HSE06 gives a lithium-on-gold substitution in AuTi4C2As (space group P-6m2, no. 187) (1 out of 4) a DOS near EF (about ±0.4 eV) of 0.486 states/eV per atom.